Simulation summary

PBEsol run on Cu3SbTe4 (space group I-42m), (100)-oriented surface, 15.1 Å thick finished: density of states within about 0.2 eV of the Fermi energy = 0.540 states/eV per atom
AM05 run on Al8CuRh2 (space group C2/m), (010)-oriented surface, 6.8 Å thick finished: density of states within about 0.2 eV of the Fermi energy = 0.507 states/eV per atom
OFR2 run on Pd5Rh (space group P4/mmm) finished: density of states within about 0.2 eV of the Fermi energy = 1.987 states/eV per atom
LDA run on Ga2Au3Y (space group C2/m), (100)-oriented surface, 15.2 Å thick (remark: doubtful) finished: density of states within about 0.2 eV of the Fermi energy = 0.393 states/eV per atom
PBEsol run on ZrNb3C2N2 (space group P4/mmm), (110) surface, 11.1 Å film (remark: doubtful) finished: density of states within about 0.2 eV of the Fermi energy = 0.347 states/eV per atom
MGGAC run on D03 Ta3W (space group Fm-3m) finished: density of states within about 0.2 eV of the Fermi energy = 0.992 states/eV per atom, mean Fermi speed = 6.304 10⁵ m/s
PBEsol run on MoO2, (110) film, about 10 Å thick finished: density of states within about 0.2 eV of the Fermi energy = 0.429 states/eV per atom
rVV10 run on Mo3NbS4Se4 (space group Cm), two-dimensional (2D) nanosheet, 2L finished: density of states within about 0.2 eV of the Fermi energy = 0.364 states/eV per atom
PBEsol run on Pd3ScCa2, (101)-oriented film, ~10 Å thick, indexed on the ordered crystal's axes, outermost Ca replaced by La finished: density of states within about 0.2 eV of the Fermi energy = 0.711 states/eV per atom
r2SCAN+SOC run on Rh2KP2 (space group I4/mmm), (101)-oriented surface, 7.4 Å thick finished: density of states within about 0.2 eV of the Fermi energy = 0.661 states/eV per atom
PBEsol+SOC run on Ni3Rh4Ge (space group I4/mmm) finished: density of states within about 0.2 eV of the Fermi energy = 1.394 states/eV per atom, largest local magnetic moment (spin contribution) = 0.354 Bohr magnetons, largest single-atom μ_orb (magnitude) = 0.028 Bohr magnetons
vdW-DF3-opt2 run on Ba6O5F (space group C2/m), (010)-oriented surface, 17.4 Å thick finished: density of states within about 0.2 eV of the Fermi energy = 0.283 states/eV per atom
LDA run on AgPdYMg (space group F-43m), (110)-oriented surface, 21.6 Å thick finished: density of states within about 0.2 eV of the Fermi energy = 0.643 states/eV per atom
vdW-DF-C09 run on Al3Cu4Ir3 (space group P2/m), (100)-oriented surface, 16.9 Å thick finished: density of states within about 0.2 eV of the Fermi energy = 0.468 states/eV per atom
HSE06 run on FePtO2, (11-20)-oriented film, ~8 Å thick, indexed on the ordered crystal's axes, outermost Fe replaced by Cr finished: density of states within about 0.2 eV of the Fermi energy = 0.060 states/eV per atom, spin polarization near EF = 37.67 %, largest local magnetic moment (spin contribution) = 2.515 Bohr magnetons
HSE06 run on YC (space group C2/m), (010)-oriented surface, 5.2 Å thick finished: density of states within about 0.2 eV of the Fermi energy = 0.531 states/eV per atom
HSE06 run on VO2, (110)-oriented film, about 13 Å thick, with selenium in place of the outermost oxygen finished: density of states within about 0.2 eV of the Fermi energy = 0.074 states/eV per atom, spin polarization near EF = 77.04 %, largest local magnetic moment (spin contribution) = 1.176 Bohr magnetons
AM05 run on CuAuPt4 (space group P4/mmm), (110)-oriented surface, 9.8 Å thick finished: density of states within about 0.2 eV of the Fermi energy = 1.278 states/eV per atom
r2SCAN run on Ga3RhY2, (10-10)-oriented film, ~14 Å thick, indexed on the ordered crystal's axes, outermost Ga replaced by In finished: density of states within about 0.2 eV of the Fermi energy = 0.403 states/eV per atom
optB88-vdW run on ZnIrLa (space group Pnma), (010)-oriented surface, 8.3 Å thick finished: density of states within about 0.2 eV of the Fermi energy = 0.423 states/eV per atom
r2SCAN run on Al3ZnMg3Ge2 (space group P-62m), (10-10)-oriented surface, 11.7 Å thick (remark: doubtful) finished: density of states within about 0.2 eV of the Fermi energy = 0.253 states/eV per atom
PBEsol run on Dy2O2S (space group P-3m1) finished: density of states within about 0.2 eV of the Fermi energy = 2.570 states/eV per atom, spin polarization near EF = -100 %, largest local magnetic moment (spin contribution) = 4.829 Bohr magnetons; vs measured: ordered moment = 4.41 μB (for Dy, 1.5 K)
TASK run on hcp Al (space group P63/mmc) finished: density of states within about 0.2 eV of the Fermi energy = 0.358 states/eV per atom, mean Fermi speed = 15.20 10⁵ m/s
LDA run on AlAu (space group P4/nmm), (100)-oriented surface, 10.6 Å thick finished: density of states within about 0.2 eV of the Fermi energy = 0.318 states/eV per atom
WC run on L12-ordered CuAu3, (311)-oriented surface, 6.0 Å thick (remark: doubtful) finished: density of states within about 0.2 eV of the Fermi energy = 0.350 states/eV per atom
LDA run on Rh2Mg2Si (space group P4/mbm), (100)-oriented surface, 12.1 Å thick finished: density of states within about 0.2 eV of the Fermi energy = 0.563 states/eV per atom
r2SCAN run on Mg3Ba4 (space group I4/mmm), (101)-oriented surface, 4.2 Å thick finished: density of states within about 0.2 eV of the Fermi energy = 1.592 states/eV per atom
mTASK run on AlMg2Ca3 (space group P4/mmm), (110)-oriented surface, 10.8 Å thick finished: density of states within about 0.2 eV of the Fermi energy = 0.675 states/eV per atom
HISS run on Nb2Ta2C3 (space group R-3m) finished: density of states within about 0.2 eV of the Fermi energy = 0.152 states/eV per atom
HSE06 run on CoZrGe (space group Pnma), (010)-oriented surface, 7.8 Å thick finished: density of states within about 0.2 eV of the Fermi energy = 0.498 states/eV per atom
PBEsol run on WTa (space group Fd-3m), (110)-oriented surface, 4.5 Å thick finished: density of states within about 0.2 eV of the Fermi energy = 0.999 states/eV per atom
PBEsol run on AlAg2Au5 (space group Pbam), (100)-oriented surface, 14.0 Å thick (remark: doubtful) finished: density of states within about 0.2 eV of the Fermi energy = 0.252 states/eV per atom